{"formula": "amorphous In-Zn-O with In:Zn = 5:1", "case": "In atom (bonded to 5 O and 1 H; to 5 O without the defect; 2.00 Å from the defect) at an O vacancy holding one H (charge +1; as H on metal; the missing O was bonded to 4 In; nearest metals In at 2.2 Å, In at 2.3 Å, In at 2.5 Å, In at 2.7 Å and Zn at 2.9 Å)", "xc": "DFT (r2SCAN)", "remark": "such values missed their lab check, which had only other elements; a learned potential made the glass", "¹¹⁵In C_Q [MHz]": -61, "quadrupolar asymmetry": 0.88}
{"formula": "near-interface N dangling bond back-bonded to two Si and one Ga for Si3N4 on polar Al0.25Ga0.75N faces", "case": "1.1 Å into the amorphous Si3N4 from interface 1, the metal face, (0001), of Al0.25Ga0.75N against Si3N4, total charge 0, reaction: N-H + H′2 → N-H′ + HH′", "xc": "r²SCAN+rVV10", "remark": "one path at one site in one model; an end point may not be fully relaxed; more than one step, with one saddle converged; not checked against measurements", "transition-state energy relative to the isolated neutral passivated site and gas-phase H2 [eV]": 3.45}